Computed values

Ti5Re3Ru(110) surface (No. 107)
functional: PET-MAD, on structures that it relaxed and DFT didn't
remark: on (110), next to Re and Ti
barrier to splitting adsorbed CH4 by a learned potential, which relaxed the structures: 0.23 eV
transition-state energy for splitting CH4 by a learned potential, which relaxed the structures: -0.06 eV